DFT results

The (110) face of antifluorite lithium oxide (4.9 Å thick layer) was studied in rigid-ion Morse (force field), where its surface energy per unit area equals 0.94 J m⁻².